Calculated properties

According to DFT (r2SCAN), FeAsSe (#4) has an elastic modulus c44 of 106 GPa, an elastic modulus c55 of 94.1 GPa, an elastic modulus c66 of 118 GPa, an elastic modulus c15 of 5.5 GPa, an elastic modulus c25 of -10.4 GPa and an elastic modulus c35 of -29.0 GPa.
According to DFT (r2SCAN), Gd2B3C2 (#65) (remark: metallic, and in good metals electrons carry most of the heat) has a Wiedemann–Franz estimate of the electron thermal conductivity in PBEsol at 300 K of 22 W/m·K, a K/μ of 2.30, a longitudinal sound velocity of 5.78 km s⁻¹, a transverse sound velocity of 3.03 km s⁻¹, a mean acoustic wave velocity of 3.39 km s⁻¹, a ΘD of 436 K and a minimum phonon thermal conductivity of 1.2 W/m·K.
According to DFT (r2SCAN), ScMgNi4 (F-43m) has a CIELAB lightness of 81, an a* of 0.00, a CIELAB b* (+ yellow, − blue) of 11 and a C* (CIELAB color) of 11.
At the r2SCAN+rVV10 level, CsNaPdSb2 (#63) shows a Na quadrupolar coupling constant CQ (absolute value) of 1.58 MHz, a highest NQR transition frequency for Na of 0.795 MHz, a principal EFG component Vzz at the Sb site of 21.9 ×10²¹ V/m², an EFG asymmetry (Sb) of 0.23, a Sb quadrupolar coupling constant CQ (absolute value) of 288 MHz and a highest NQR transition frequency for Sb of 85.3 MHz.
According to DFT (r2SCAN), Ca2IrPt3Ge4 (#115) has a volume of 18 Å³ per atom.
At the DFT (r2SCAN) level, CaNi2Sb (#166) shows an average volume of calcium atoms by Bader partitioning of 14.8 Å^3, an average volume of nickel atoms by Bader partitioning of 17.5 Å^3 and an average volume of antimony atoms by Bader partitioning of 28.0 Å^3.
At the hybrid DFT (HSE06) level, SrBON (#14) shows a computed minimum direct band gap of 4.81 eV and a computed E_gap with SO coupling of 4.77 eV.
According to r2SCAN+rVV10, Ag(BF4)2 (#12) has an electron effective mass mn* (density of states) of 15 mₑ, an effective density of states for electrons at T = 300 K of 1.5e+21 cm⁻³, a mdh* of 21 mₑ, an effective density of states for holes at T = 300 K of 2.5e+21 cm⁻³ and a VB1–VB2 splitting in the spin channel of the VBM of 0.25 eV.
According to DFT (r2SCAN), Ni5Cu3 (#166) has a B0 of 200 GPa.
According to DFT (r2SCAN), the 193Ir Mössbauer parameters of La5Ru2Ir (#140) has an Ir isomer shift relative to Ir metal of 1.81 mm/s.
According to r2SCAN+rVV10, NiPdSe4 (#10) has a ρλ along the worst axis of 17.3 ×10⁻¹⁶ Ω m².
According to DFT (r2SCAN), TaCoIrCu (#216) has a CIELAB lightness of 77, an a* of 0.00, a CIELAB b* (+ yellow, − blue) of 5 and a C* (CIELAB color) of 5.